Computed values

* Rb$_{4}$ThO$_{4}$ in C2/m, monoclinic: DFT-r2SCAN rms displacement at 298 K (O, a) 0.128 Å, rms displacement at 298 K (O, b) 0.109 Å, rms displacement at 298 K (O, c) 0.134 Å
* AgFe$_{2}$GaTe$_{4}$ in I$\bar{4}$2m, tetragonal: r2SCAN+rVV10 rms displacement at 298 K (Ag, c) 0.164 Å, rms displacement at 298 K (Ag, perpendicular to c) 0.156 Å, rms displacement at 298 K (Fe, c) 0.127 Å, rms displacement at 298 K (Fe, perpendicular to c) 0.130 Å, rms displacement at 298 K (Ga, c) 0.122 Å, rms displacement at 298 K (Ga, perpendicular to c) 0.126 Å
* Ca5(PO4)3Br in P63/m: DFT-r2SCAN rms displacement at 298 K (Br, c) 0.116 Å, rms displacement at 298 K (Br, perpendicular to c) 0.107 Å
* Ca$_{6}$Se$_{5}$S in C2/m, monoclinic: r2SCAN+rVV10 rms displacement at 298 K (Ca, a) 0.094 Å, rms displacement at 298 K (Ca, b) 0.094 Å, rms displacement at 298 K (Ca, c) 0.094 Å, rms displacement at 298 K (Se, a) 0.088 Å, rms displacement at 298 K (Se, b) 0.088 Å, rms displacement at 298 K (Se, c) 0.088 Å